r²SCAN on HSE06 geometries predicts that Ge at the Al position paired with Zn at the Al position (Ge_{Al}–Zn_{Al}) in aluminium nitride (AlN) (charge -1, spin 1/2, about C1 symmetry, nucleus: Zn with 4 N at 2.01 to 2.06 Å, part of the defect, 3.24 Å from the atom with the most spin) (remark: this charge is never the stable one) has a quadrupole coupling constant of ⁶⁷Zn of 4.46 MHz and a net spin within the atom's Voronoi cell of 0.000 electrons. PBEsol on HSE06 geometries predicts that Al at the Zr position paired with Ti at the Hf position (Al_{Zr}–Ti_{Hf}) in ordered Hf₀.₅Zr₀.₅O₂ (Pc) (polar o-phase, (001) planes stacked Hf/Zr/Hf/Zr, q = 0, spin state S = 1/2, local symmetry ~C1) (remark: a lower, rearranged state exists) has a net unpaired spin on all aluminum atoms combined of -0.01 electrons, a net unpaired spin on all hafnium atoms combined of -0.01 electrons, a net unpaired spin on all oxygen atoms combined of 1.03 electrons, a net unpaired spin on all titanium atoms combined of 0.00 electrons and a net unpaired spin on all zirconium atoms combined of -0.01 electrons. rev-vdW-DF2 predicts that gaseous Os(C5Me5)(C10H11) (C10H11 has SMILES [CH2-]C(C)=Cc1ccccc1) (from the crystalline phase in P21/c with Z_prim = 4, hypothetical structure borrowing the Ru analogue's packing) has a dipole moment μ of 2.11 D and a d_avg(Os–C) of 2.215 Å. RPBE on rescaled r²SCAN geometries predicts that a freestanding (110) thin film (t = 4.01 nm) of ruthenium monoaluminide (RuAl) (Pm-3m) (19-atomic-layer-thick film) (remark: this method missed its lab check on elements' work functions) has a work function Φ of 4.59 eV. LDA on r²SCAN+rVV10 geometries predicts that a free-standing brookite TiO₂ nanosheet with (111) faces and 4 cation layers (Miller indices referred to a 9.2 × 5.4 × 5.1 Å cell, 4 HF adsorbed per 74 Å² surface cell on each side) (remark: not checked against measurements; sensitive to the arrangement of H) has a magnitude of the vacuum-level step across the film of 0.01 eV. RPBE//r²SCAN+rVV10 gives the removal of one surface atom as SiCl(g) on initially bare 4H-SiC(11-20), after adsorbing 1.9 Cl per nm² (1.07 nm² cell) (remark: not checked against measurements; an upper bound) a minimum removal energy over the sites sampled, any ligands coming from the surface of 4.35 eV. r²SCAN predicts that an O atom (bonded to 3 In and 1 Zn; 3.65 Å from the defect) (the higher in shift of 2 such) at interstitial H (charge -1; as a hydroxyl; nearest metals Zn at 2.5 Å, In at 2.5 Å, Zn at 2.5 Å, In at 2.9 Å and Zn at 3.1 Å) in amorphous oxide of In and Zn in the atomic ratio 2:1 (remark: not checked against measurements; a learned potential made the glass; it may ionize in a larger cell; metals trap two of the electrons, and in HSE06 such forms are almost never as stable as charge +1; without the cell's charged background, about 0.2 eV higher per unit of positive charge; with the core hole its sign may differ) has an initial-state O 1s core-level shift (CLS) from the mean O binding energy in the defect-free film of 0.15 eV and an initial-state O 1s core-level binding energy shift relative to the same atom in the defect-free structure of 0.55 eV. HSE06 on r²SCAN geometries gives an O atom (bonded to 3 In and 1 Ga; 3.09 Å from the defect) at an O vacancy (charge 0; the missing O was bonded to 2 In and 1 Ga; nearest metals In at 1.6 Å, Ga at 1.6 Å, In at 2.3 Å, In at 3.2 Å and Ga at 3.5 Å) in amorphous oxide of In and Ga in the atomic ratio 3:1 (remark: such values missed their lab check; a learned potential made the glass; the sign means little, as η is near 1) a C_Q(¹⁷O) of -1.51 MHz. r²SCAN ΔSCF on r²SCAN+rVV10 geometries gives a surface Ti atom (bonded to H and 8 Si, and to C of the adsorbate; level with the adsorbate-free surface's top heavy atom; one of 2 alike) beside intact adsorbed Ti(OiPr)4 on bare TiSi₂ (001) substrate (C54 phase) (θ = 0.64 nm⁻²) (remark: its lab check passed, but had no case like this; the thin slab distorts; the surface is metastable, as it has a lower form) a binding energy offset of the titanium 2p3/2 photoemission peak from the substrate's own peak of 0.44 eV, an initial-state contribution to the Ti 2p3/2 core-level shift relative to the substrate peak of 0.82 eV and a final-state component of the Ti 2p3/2 CLS (referenced to the substrate line) of -0.38 eV. r²SCAN predicts that an O atom (bonded to 2 In and 2 Zn; 3.25 Å from the defect) at interstitial H (charge +1; as a hydroxyl; nearest metals In at 2.5 Å, Ga at 2.6 Å, Zn at 2.6 Å, In at 2.6 Å and In at 2.7 Å) in non-crystalline In–Ga–Zn oxide with [In]:[Ga]:[Zn] = 3:1:1 (remark: such values missed their lab check; a learned potential made the glass) has a C_Q(¹⁷O) of 2.45 MHz and an EFG tensor asymmetry of 0.19. HSE06 gives C at the B position paired with Mg at the B position (C_{B}–Mg_{B}) in c-boron nitride (charge -1, spin 1/2, about C1 symmetry, nucleus: B with 4 N at 1.50 to 1.58 Å, 2.36 Å from the atom with the most spin) (remark: this charge is never the stable one; in a test radical the isotropic part was over 25% off the all-electron value) an A(¹¹B) principal value (smallest in magnitude) of 23.9 MHz, an intermediate-magnitude principal value of the ¹¹B hyperfine tensor of 25.2 MHz, a principal ¹¹B hyperfine coupling constant with the largest absolute value of 30.8 MHz and a core contribution to A_iso(¹¹B) of -1.53 MHz. PBEsol ΔSCF on r²SCAN+rVV10 geometries gives a C atom (bonded to 3 H and Al; one of 2 alike) of intact adsorbed AlMe2Cl on fluorinated (-111) face of monoclinic-phase HfO₂ carrying 18.3 fluorine atoms per square nanometer (θ = 0.76 nm⁻²) (remark: its lab check passed, but had no case like this; the surface is metastable, as it has a lower form; a bond of the surface opens) a C 1s BE (vs. E_vac of the adsorbate-free surface, one-point calibration to experiment) of 288.92 eV. DD-r²SCAN predicts that Ge at the Cd position (Ge_{Cd}) in cadmium(II) telluride (CdTe) (most stable configuration of each charge state) (remark: not checked against measurements) has an isotropic elastic dipole in charge state +1 with the Fermi level at the VBM (positive for lattice expansion) of 0.9 eV. HSE06 gives Pb at the Si position (Pb_{Si}) in α-quartz silicon(IV) oxide (charge -1, spin 1/2, about C1 symmetry, nucleus: Si with 4 O at 1.57 to 1.63 Å, 3.39 Å from the atom with the most spin) (remark: the isotropic part lacks core polarization) an isotropic hyperfine constant a(²⁹Si) of -13.7 MHz and a silicon-29 dipolar hyperfine coupling constant (A∥ − A_iso)/2 of -1.31 MHz. r²SCAN predicts that an extra Ar atom in amorphous WSi2 (in one cell, at the most stable site, with nearby atoms Si 2.71, Si 2.84, Si 2.91, Si 2.97, Si 3.05, Si 3.07, Si 3.14, Si 3.21, Si 3.21, Si 3.25, Si 3.31, W 3.38, W 3.44, W 3.45, W 3.49, W 3.60, W 3.70, W 3.94 Å away, without zero-point energy) (remark: not checked against measurements; a site's energy may be too low, if the glass itself settled; a most stable site has a host atom moved to another place, and a lower one may have been missed; a learned potential made the glass) has a solution energy at the most stable site per atom, relative to Ar gas of 4.11 eV. r²SCAN on r²SCAN+rVV10 geometries gives a surface Si atom (bonded to 4 Co and 2 Si, and to Ru of the adsorbate; 1.5 Å below the adsorbate-free surface's top heavy atom) beside reacted RuO4 (split into O3Ru (on Co and Si) and O (on Co and Si)) on clean Si-Co-Si trilayer-terminated CoSi₂(111) (θ = 0.91 nm⁻²) (remark: other products may be lower) a Si Bader charge (ground state) of 0.72 e and a QTAIM charge of Si in the presence of the core hole, including the hole's charge of -0.29 e. r²SCAN+rVV10 predicts that In₂S₃ bilayer of the α-In₂Se₃ type, fourfold side down over fourfold side up, going from AcBbA BcCaB to AcBbA CaAbC stacking by sliding (1 GPa out-of-plane compression, bottom-to-top site notation, anions capitalized) (remark: not checked against measurements; a layer's own planes slip at some shifts, so it may keep its form only by symmetry; a change to the β form may be easier than sliding) has an E_barrier for interlayer sliding of 31.06 meV per unit cell and an activation energy per unit area for layer sliding of 2.398 meV Å⁻². r²SCAN+rVV10 predicts that the reaction Ga(C2H5)3(g) → Ga(C2H5)2* + C2H5* (dissociative adsorption; Ga(C2H5)2 goes to the P atom and C2H5 to the In atom) at two bonded surface atoms (bare In and bare P) on clean InP(110) (1.47 nm² cell) has a TS bond length of the new Ga-P bond of 2.43 Å, a TS bond length of the new C-In bond of 2.37 Å and a saddle-point distance R(Ga···C) of the bond broken in the reaction of 2.40 Å. HSE06 predicts that Au at the In position (Au_{In}) in ordered In₀.₂₅Al₀.₇₅As (P-43m) (atomically ordered alloy, each species in equilibrium with its pure elemental phase) (remark: not checked against measurements) has an energy of defect formation with the Fermi level at the gap centre of 2.06 eV, a defect charge state q (E_F at midgap) of -1 e, a defect formation energy at the valence band maximum (q = -1) of 3.14 eV and a defect formation energy at the valence band maximum (q = -2) of 4.24 eV. ωB97X-D3(BJ) predicts that the homogeneous gas-phase protolytic reaction between PtH₂F₄ and H₂ producing PtH₃F₃ and HF has a bond length r(Pt–F) (reactant 1, reacting bond) of 2.10 Å, a BO_Mayer(Pt–F) of the reacting bond in reactant 1 of 0.38, a net charge on the Pt atom in reactant 1 by Hirshfeld partitioning of 0.69 e, a H-H bond length (reacting bond, second reactant) of 0.76 Å and a Mayer bond order for the H-H bond of the second reactant that undergoes reaction of 1.00. PBEsol ΔSCF on HSE06 geometries predicts that a Zr atom (bonded to 4 O at 1.94 to 2.01 Å; 2.4 Å from the defect's centre; 1.1 Å into the amorphous ZrO2 from the interface) at an O vacancy (charge +2; 1.1 Å into the amorphous Al2O3 from the interface) in a stack of amorphous ZrO2 on amorphous Al2O3 (remark: atoms' shifts narrowly missed their lab check; one small model of the interface) has a Zr 3d chemical shift relative to the same atom in the absence of the defect of 0.54 eV, an initial-state part of the defect-induced Zr 3d BE shift (same atom, with vs. without the defect) of 0.54 eV and a ΔE_B^final(Zr 3d), screening term only, vs. the same atom without the defect of 0.00 eV. LAK on r²SCAN geometries gives BAs (F-43m) with Ge on 6.25% of the B sites (2.3×10²¹ cm⁻³) (periodic array of neutral dopants, at the undoped r2SCAN lattice, no spin-orbit coupling) (remark: not checked against measurements) a free-electron density normalized to the dopant density (n/N_dop) of 1. r²SCAN gives an In atom (bonded to 5 O; 2.65 Å from the defect) at an O vacancy holding two H (charge +2; as one H on metal and a hydroxyl; the missing O was bonded to 3 In; nearest metals In at 1.9 Å, In at 2.3 Å, In at 2.7 Å, Zn at 3.3 Å and Zn at 3.4 Å) in amorphous oxide of In and Zn in the atomic ratio 1:1 (remark: not checked against measurements; a learned potential made the glass; includes a lasting rearrangement of the glass; without the cell's charged background, about 0.2 eV higher per unit of positive charge; with the core hole its sign may differ) an initial-state In 1s core-level shift (CLS) from the mean In binding energy in the defect-free film of 0.36 eV and an initial-state In 1s core-level binding energy shift relative to the same atom in the defect-free structure of 0.02 eV. LDA gives an antiparallel bilayer of H-WTe2 on GaS in AbbA BaB stacking (registry given bottom first, anions in caps, strained to a shared lattice constant a) (remark: not checked against measurements) a valence band maximum with respect to the top-surface vacuum level of -5.027 eV and a vacuum-aligned CBM (top-side vacuum reference) of -3.971 eV. optB86b-vdW on r²SCAN geometries predicts that Cr diffusing by the vacancy mechanism in tungsten monocarbide (WC) (P-6m2) (W-site substitutional–vacancy pair, vacancy also on the W site) has a μ(Cr) at the transition state of 0.34 μ_B. r²SCAN gives polar orthorhombic (Pca21) Hf₀.₅Zr₀.₅O₂ with N on 3.12% of the anion sites and F on 3.12% of the anion sites (σ = 0, Hf₁₆Zr₁₆O₆₀N₂F₂ SQS (one configuration), monodomain, direction 1 = longest axis, direction 3 = +P defined from the fluorite structure) (remark: not checked against measurements) an elastic stiffness coefficient c11 (Voigt notation) of 373 GPa, an elastic stiffness coefficient c22 (Voigt notation) of 402 GPa, an elastic stiffness coefficient c33 (Voigt notation) of 404 GPa, an elastic stiffness coefficient c23 (Voigt notation) of 134 GPa, an elastic stiffness coefficient c13 (Voigt notation) of 108 GPa and an elastic stiffness coefficient c12 (Voigt notation) of 142 GPa. one-shot HSE06 on r²SCAN+rVV10 orbitals and geometries gives a free-standing (101) film of 8 cation layers cut from polar orthorhombic (Pca21) ZrO2 (polar axis c, with 1 × (O replaced by NH) on each face per 37 Å² cell) (remark: not checked against measurements; it may have no barrier to the lower form; sensitive to the arrangement of H; only metastable; the k-mesh can miss a band edge) an EA (bulk band edge, negative polar face) of 2.13 eV. RPBE//rev-vdW-DF2 predicts that Si2H6 adsorbed on Ru/Si-terminated CsCl-type RuSi(110) precovered with 2.1 tmm per nm² (0.97 nm² cell, tmm: trimethylenemethane) (remark: the same calculation in rev-vdW-DF2 missed its lab check on clean surfaces; an adsorbate has partly split; it may split as it lands) has a surface binding energy of the adsorbate, E_b (negative if bound) of -1.29 eV and a ΔE_ads relative to the clean surface (positive = weaker adsorption) of 0.48 eV. r²SCAN gives an O atom (bonded to 3 Ga; 2.49 Å from the defect) at interstitial H (charge -1; as a hydroxyl; nearest metals Ga at 2.3 Å, Ga at 2.6 Å, In at 2.7 Å, Ga at 2.8 Å and Ga at 3.1 Å) in amorphous In-Ga oxide (In:Ga = 1:5) (remark: such values missed their lab check; a learned potential made the glass; metals trap two of the electrons, and in HSE06 such forms are almost never as stable as charge +1; the sign means little, as η is near 1) a C_Q(¹⁷O) of 5.45 MHz and an EFG tensor asymmetry of 0.92. LAK on r²SCAN geometries predicts that ZnSe:N (F-43m, N_N = 3.4×10²⁰ cm⁻³, 1.56% of Se sites) (regularly spaced neutral dopants, constrained to the pristine r2SCAN cell, no SO coupling) (remark: not checked against measurements) has an ε_v − ε_F of 0.084 eV and an E_CBM − E_F of 2.315 eV. r²SCAN with HSE06 band edges gives H at the P position (H_{P}) in ordered In₀.₂₅Al₀.₇₅P (P-43m) (atomically ordered alloy) (remark: the host's gap may be too narrow) an E(2+/0) - E_VBM of 0.98 eV, an E_CBM - E(2+/0) of 1.42 eV, an E(0/-) - E_VBM of 2.11 eV and an E_CBM - E(0/-) of 0.30 eV. HSE06 ΔSCF on r²SCAN+rVV10 geometries gives an N atom (in Cl4H3N2Si2; bonded to H, N and Si; accepting an H bond from N) of the adsorbed product of the step N-Si(SiCl3)Cl2* + N2H4 → N-Si(SiCl3)Cl(NHNH2)* + HCl (earlier: Si2Cl6 binds at N-H and loses Cl as HCl; SiCl3 = trichlorosilyl) on β-Si₃N₄(0001) (6.0 NH₂/nm², 6.0 NH/nm²) (θ = 0.67 nm⁻²) (remark: not checked against measurements; the product may have lower forms) a N 1s CLS vs. the N site with 2 H and one N as bonded neighbors in gas-phase N₂H₄ of -2.17 eV.